First-principles data

CoIr₂ (space group #164) / SevenNet-l3i5 (machine-learned potential) / largest normal-mode wavenumber at the simulation cell's Brillouin-zone center: 334.6 cm^-1
Sr₄Pd₄Sb₃As (space group #44) / DFT (PBEsol) / largest normal-mode wavenumber at the simulation cell's Brillouin-zone center: 219.2 cm^-1 / energy relative to the composition-weighted average of SrPdSb and SrPdAs in their P63/mmc forms: 8.073 meV/atom
SeS3 (space group P1) / MACE-MPA-0+D3(BJ) (machine-learned potential) / largest normal-mode wavenumber at the simulation cell's Brillouin-zone center: 413.3 cm^-1
ordered GeSe₀.₅S₀.₅ (space group #26) / r2SCAN+rVV10 / largest normal-mode wavenumber at the simulation cell's Brillouin-zone center: 311.8 cm^-1 / energy relative to the composition-weighted average of GeSe and GeS in their Pnma forms: 6.313 meV/atom
Fe2CoPd (space group C2/m) / PET-OMat-S (machine-learned potential) / largest normal-mode wavenumber at the simulation cell's Brillouin-zone center: 286.8 cm^-1
CaGeCl4 (space group C2/m) / r2SCAN+rVV10 / largest normal-mode wavenumber at the simulation cell's Brillouin-zone center: 282.4 cm^-1
ZrSnPtS₄Se₂ (space group #8) / r2SCAN+rVV10 / largest normal-mode wavenumber at the simulation cell's Brillouin-zone center: 366.1 cm^-1
SnGe3RuP4 (space group P1) / HSE06 hybrid DFT / largest normal-mode wavenumber at the simulation cell's Brillouin-zone center: 409.6 cm^-1 / energy relative to the composition-weighted average of Ge₄RuP₄ and Sn₄RuP₄ in their P1 forms: 33.99 meV/atom